With r2SCAN+rVV10, we obtain for alpha-potassium hydrogen fluoride (I4/mcm) a formation energy of -2.46 eV per atom. When it is measured, the formation enthalpy is -219.98 kcal/mol, or -2.3848 eV/atom (298 K).
With r2SCAN+rVV10, we obtain for hexagonal BaHSBr (P6₃mc) a formation energy of -1.62 eV per atom.
With r2SCAN+rVV10, we obtain for Zr5Te4 (I4/m) a formation energy of -0.98 eV per atom.
Calculations on tetragonal SnMgP₂ (P4̄m2) with DFT (r2SCAN) yield a formation energy of -0.40 eV per atom.
With DFT (r2SCAN), we obtain for tetragonal Tl₂I₃Br (I4mm) a formation energy of -0.58 eV per atom.
Calculations on orthorhombic VFePb₂O₆ (Amm2) with r2SCAN+U yield a formation energy of -1.80 eV per atom.
Calculations on YInS2 (P-3m1) with optB86b-vdW yield a formation energy of -1.48 eV per atom.
With DFT (PBEsol), we obtain for monoclinic MoO₃·H₂O (C2) a formation energy of -1.58 eV per atom. In experiments on MoO3(H2O) (phase not stated), the formation enthalpy is -1075 kJ/mol (298 K).
With r2SCAN+rVV10, we obtain for Nb3CAs2 (P63/mmc) a formation energy of -0.81 eV per atom.
With DFT (r2SCAN), we obtain for tetragonal K₅H(CN₂)₂ (P4/ncc) a formation energy of -0.55 eV per atom.
Calculations on hexagonal lithium monoboride (P6₃/mmc) with DFT (r2SCAN) yield a formation energy of -0.22 eV per atom.
With r2SCAN+rVV10, we obtain for trigonal Hg₂SrP₂ (P3̄m1) a formation energy of -0.48 eV per atom.
Calculations on CsPt2Bi2 (P63/mmc) with DFT (r2SCAN) yield a formation energy of -0.32 eV per atom.
Calculations on hexagonal GaCdLi (P6̄m2) with DFT (r2SCAN) yield a formation energy of -0.20 eV per atom.
Calculations on cubic cesium orthoarsenate (I4̄3m) with DFT (r2SCAN) yield a formation energy of -1.73 eV per atom. Experiment gives Cs3AsO4 (phase not stated) a formation enthalpy of -1668.5 kJ/mol (298.15 K).
Calculations on rhombohedral SnZn₃Cu₂Pd₂ (R3̄m) with DFT (PBEsol) yield a formation energy of -0.28 eV per atom.
With r2SCAN+rVV10, we obtain for rhombohedral HfInNaBr₆ (R3) a formation energy of -1.45 eV per atom.
Calculations on monoclinic BST 50/50 (Cm) with hybrid DFT (HSE06) yield a formation energy of -3.25 eV per atom.
Calculations on trigonal BiLaO₂S (P3m1) with DFT (r2SCAN) yield a formation energy of -2.21 eV per atom.
With DFT (r2SCAN), we obtain for tetragonal RuBa₂NaH₅ (I4mm) a formation energy of -0.46 eV per atom.
With DFT (r2SCAN), we obtain for La3AlC (Pm-3m) a formation energy of -0.28 eV per atom.
Calculations on orthorhombic Mn₃SeS₂ (Immm) with r2SCAN+rVV10 yield a formation energy of -1.02 eV per atom.
Calculations on BiBr2Cl (Pnma) with r2SCAN+rVV10 yield a formation energy of -0.92 eV per atom.
Calculations on cubic AuBa (Fm3̄m) with DFT (r2SCAN) yield a formation energy of -0.76 eV per atom.
Calculations on hexagonal In₂HgPt₃ (P6/mmm) with r2SCAN+rVV10 yield a formation energy of -0.41 eV per atom.
Calculations on tetragonal PtK₂H₄ (P4₂/mnm) with r2SCAN+rVV10 yield a formation energy of -0.47 eV per atom.
Calculations on tetragonal ScSr₂AsS₂ (I4/mmm) with hybrid DFT (HSE06) yield a formation energy of -1.92 eV per atom.
Calculations on hexagonal CuMn₂Sr₂As₃ (P6₃/mmc) with DFT (r2SCAN) yield a formation energy of -0.93 eV per atom.
With DFT (r2SCAN), we obtain for Li2AuN3 (R-3m) a formation energy of -0.30 eV per atom.
Calculations on tetragonal YTe₂ (P4/nmm) with vdW-DF-cx yield a formation energy of -1.24 eV per atom.
Calculations on hexagonal beryllium telluride (P6₃mc) with DFT (r2SCAN) yield a formation energy of -0.46 eV per atom.
Calculations on orthorhombic Li₃PO₂S₂ (Pbca) with r2SCAN+rVV10 yield a formation energy of -1.83 eV per atom.